Calculated properties

Formula  System  Theory  Remark  Intrinsic E$_{c}$ from the steepest slope of the path (forward) [MV/cm]  Ideal coercive field from the steepest point of the switching energy profile, backward [MV/cm]
selenium-substituted Zn$_{0.67}$Mg$_{0.33}$O in the wurtzite structure at an anion-site concentration of 4.17%  stress-free, one quasi-random Zn32Mg16O46Se2 cell, uniform polarization reversal through the layered hexagonal structure  DFT (PBEsol)  the same calculation in r2SCAN+rVV10 missed its lab check; real films switch at far lower fields  12.6  11.6
polar o-Hf$_{0.5}$Zr$_{0.5}$O$_{2}$ with 6.25% of the cations replaced by Tm and 1.56% of the O sites left vacant as compensation  stress-free, one quasi-random Hf15Zr15Tm2O63 cell, uniform polarization reversal with oxygen crossing the cation planes, through Pbcm  r2SCAN meta-GGA  the same calculation in r2SCAN+rVV10 missed its lab check; real films switch at far lower fields  18.1  17.0
polar orthorhombic (Pca21) HfO$_{2}$ with Ba on 3.12% of the cation sites and Ta on 6.25% of the cation sites  stress-free, one quasi-random Hf29Ta2BaO64 cell, uniform polarization reversal with oxygen crossing the cation planes, through Pbcm  DFT (PBEsol)  the same calculation in r2SCAN+rVV10 missed its lab check; real films switch at far lower fields  18.0  18.6
polar orthorhombic (Pca21) HfO2 with Sc on 6.25% of the cation sites and compensating vacancies on 1.56% of the O sites  (111) film at +2% biaxial strain, one quasi-random Hf30Sc2O63 cell, uniform polarization reversal through the tetragonal structure  DFT-LDA  the same calculation in r2SCAN+rVV10 missed its lab check; real films switch at far lower fields  10.7  13.0
orthorhombic Pca2_1 ZrO$_{2}$:Sc (6.25% of cation sites) with compensating vacancies on 1.56% and additional uncompensated vacancies on 3.12% of the O sites  stress-free, one quasi-random Zr30Sc2O61 cell, uniform polarization reversal through the tetragonal structure  DFT-LDA  the same calculation in r2SCAN+rVV10 missed its lab check; probably an upper bound; real films switch at far lower fields  10.1  8.5
wurtzite-type GaN with lithium substituted on 12.5% and titanium on 25% of the cation sites  stress-free, one quasi-random Ga30Ti12Li6N48 cell, uniform polarization reversal through the layered hexagonal structure  r2SCAN meta-GGA  the same calculation in r2SCAN+rVV10 missed its lab check; real films switch at far lower fields  17.0  19.4
polar orthorhombic (Pca21) HfO2 with La on 3.12% of the cation sites and V on 3.12% of the cation sites  stress-free, one quasi-random Hf30LaVO64 cell, uniform polarization reversal with oxygen crossing the cation planes, through Pbcm  DFT-LDA  the same calculation in r2SCAN+rVV10 missed its lab check; real films switch at far lower fields  17.2  15.8
polar o-ZrO$_{2}$ with 12.5% of the cations replaced by Sc and 3.12% of the O sites left vacant as compensation  (001) film at 0% biaxial strain, one quasi-random Zr28Sc4O62 cell, uniform polarization reversal with oxygen crossing the cation planes, through Pbcm  DFT (PBEsol)  the same calculation in r2SCAN+rVV10 missed its lab check; real films switch at far lower fields  17.7  17.6
HfO$_{2}$:Ti (Pca2₁, Ti on 12.5% of cation sites)  (001) film at -2% biaxial strain, one quasi-random Hf28Ti4O64 cell, uniform polarization reversal with the polar and spacer layers swapping roles  DFT (PBEsol)  the same calculation in r2SCAN+rVV10 missed its lab check; real films switch at far lower fields  19.3  18.9
wurtzite AlN with Zn on 16.7% of the cation sites and Ti on 16.7% of the cation sites  (0001) film at +1% biaxial strain, one quasi-random Al32Zn8Ti8N48 cell, uniform polarization reversal through the layered hexagonal structure  r2SCAN meta-GGA  the same calculation in r2SCAN+rVV10 missed its lab check; real films switch at far lower fields  25.0  24.1
polar o-Hf$_{0.5}$Zr$_{0.5}$O$_{2}$ with 6.25% of the cations replaced by Ca and 3.12% of the O sites left vacant as compensation  (001) film at 0% biaxial strain, one quasi-random Hf15Zr15Ca2O62 cell, uniform polarization reversal through the tetragonal structure  r2SCAN meta-GGA  the same calculation in r2SCAN+rVV10 missed its lab check; real films switch at far lower fields  8.4  2.5
wurtzite-type GaN with magnesium substituted on 4.17% and tin on 4.17% of the cation sites  stress-free, one quasi-random Ga44Mg2Sn2N48 cell, uniform polarization reversal through the layered hexagonal structure  DFT-LDA  the same calculation in r2SCAN+rVV10 missed its lab check; real films switch at far lower fields  38.9  38.6
o-Hf$_{0.5}$Zr$_{0.5}$O$_{2}$ (Pca2_1) anion-doped with Se on 3.12% of the anion sublattice  stress-free, one quasi-random Hf16Zr16O62Se2 cell, uniform polarization reversal with oxygen crossing the cation planes, through Pbcm  DFT (PBEsol)  the same calculation in r2SCAN+rVV10 missed its lab check; real films switch at far lower fields  12.2  13.3
polar orthorhombic (Pca21) Hf0.5Zr0.5O2 with Tm on 12.5% of the cation sites and compensating vacancies on 3.12% of the O sites  stress-free, one quasi-random Hf14Zr14Tm4O62 cell, uniform polarization reversal with oxygen crossing the cation planes, through Pbcm  r2SCAN meta-GGA  the same calculation in r2SCAN+rVV10 missed its lab check; real films switch at far lower fields  23.6  29.3
oxygen-deficient ferroelectric o-phase Hf$_{0.5}$Zr$_{0.5}$O$_{2}$ (Pca2_1), uncompensated, O-site vacancy fraction 1.56%  (111) film at -2% biaxial strain, one quasi-random Hf16Zr16O63 cell, uniform polarization reversal with the polar and spacer layers swapping roles  r2SCAN meta-GGA  the same calculation in r2SCAN+rVV10 missed its lab check; real films switch at far lower fields  10.2  7.7
polar orthorhombic (Pca21) HfO$_{2}$ with Ba on 6.25% of the cation sites and Mo on 6.25% of the cation sites  stress-free, one quasi-random Hf28Ba2Mo2O64 cell, uniform polarization reversal through the tetragonal structure  DFT-LDA  the same calculation in r2SCAN+rVV10 missed its lab check; the tetragonal structure is distorted; real films switch at far lower fields  10.6  11.7
wurtzite ZnO:Hf with 2.08% cation-site substitution and 2.08% of cation sites vacant for charge compensation  stress-free, one quasi-random Zn46HfO48 cell, uniform polarization reversal through the layered hexagonal structure  DFT-LDA  the same calculation in r2SCAN+rVV10 missed its lab check; real films switch at far lower fields  14.2  14.3
orthorhombic Pca2_1 Hf$_{0.5}$Zr$_{0.5}$O$_{2}$:Sr (3.12% of cation sites) with compensating vacancies on 1.56% and additional uncompensated vacancies on 1.56% of the O sites  stress-free, one quasi-random Zr16Hf15SrO62 cell, uniform polarization reversal through the tetragonal structure  DFT (PBEsol)  the same calculation in r2SCAN+rVV10 missed its lab check; real films switch at far lower fields  9.7  7.7
polar o-HfO$_{2}$ with 6.25% of the cations replaced by Nd and 1.56% of the O sites left vacant as compensation  (001) film at -2% biaxial strain, one quasi-random Hf30Nd2O63 cell, uniform polarization reversal with the polar and spacer layers swapping roles  r2SCAN meta-GGA  the same calculation in r2SCAN+rVV10 missed its lab check; real films switch at far lower fields  15.6  7.3
polar o-ZrO$_{2}$ with 3.12% of the cations replaced by Zn and 1.56% of the O sites left vacant as compensation  (001) film at -2% biaxial strain, one quasi-random Zr31ZnO63 cell, uniform polarization reversal through the tetragonal structure  r2SCAN meta-GGA  the same calculation in r2SCAN+rVV10 missed its lab check; real films switch at far lower fields  8.9  7.0
polar orthorhombic (Pca21) HfO2 with Ce on 12.5% of the cation sites  (001) film at +2% biaxial strain, one quasi-random Hf28Ce4O64 cell, uniform polarization reversal with oxygen crossing the cation planes, through Pbcm  DFT (PBEsol)  the same calculation in r2SCAN+rVV10 missed its lab check; real films switch at far lower fields  15.8  15.7
polar o-ZrO$_{2}$ with 6.25% of the cations replaced by La and 1.56% of the O sites left vacant as compensation  (001) film at 0% biaxial strain, one quasi-random Zr30La2O63 cell, uniform polarization reversal with oxygen crossing the cation planes, through Pbcm  r²SCAN+rVV10  this method missed its lab check; real films switch at far lower fields  14.4  13.9
noncentrosymmetric orthorhombic Pca2₁ polymorph of ZrO$_{2}$  (101) film at -1% biaxial strain, uniform polarization reversal through the tetragonal structure  DFT-LDA  the same calculation in r2SCAN+rVV10 missed its lab check; real films switch at far lower fields  11.3  11.3
polar orthorhombic (Pca21) ZrO$_{2}$ with Mg on 6.25% of the cation sites and W on 6.25% of the cation sites  stress-free, one quasi-random Zr28Mg2W2O64 cell, uniform polarization reversal through the tetragonal structure  r²SCAN+rVV10  this method missed its lab check; real films switch at far lower fields  7.9  8.0